Q: What does MACE-MPA-0 (machine-learned potential) give for Ni₅Cu₃Al₄ (P3m1, #156) (at 10 gigapascals)?
A: The volume per atom is 11.3 Å³ per atom.

Task: estimate the r²SCAN result for hafnium silicate (R-3m, #166) (-0.75% biaxial strain parallel to (0001)).
Answer: average electron effective mass 0.65 mₑ

Q: What does GGA-PBEsol give for Al2InGa3As6 (P31m) (+1.6% biaxial strain in the (0001) plane) (remark: doubtful: the gap is so narrow that the bands may be inverted)?
A: The orientationally averaged effective hole mass (harmonic average) is 0.077 mₑ.

Q: What does LDA give for yttrium oxide (P6/mmm, #191) (P321 starting geometry)?
A: The ΔE (vs. P-3m1 phase) is 209.7 meV per atom.

Task: estimate the r²SCAN result for NaAuTe (P6₃/mmc, #194).
Answer: minimum optical phonon frequency ω_min at the Γ point (imaginary modes negative) 19.39 cm^-1

Task: estimate the PET-OMat-S (machine-learned potential) result for zinc-blende InP (F-43m).
Answer: B0 58 GPa
Experimentally, it has a bulk modulus of 72.9 GPa.

Q: What does PBE+D3(BJ) give for NbMoReWS8 (Pmm2) (-1% biaxial strain in the (010) plane)?
A: The volume per atom is 16.9 Å³ per atom.

Q: What does SevenNet-l3i5+D3(BJ) (machine-learned potential) give for BiSb5Te9 (Cm) (+2.4% biaxial strain in the (001) plane)?
A: The volume per atom is 32.2 Å³ per atom.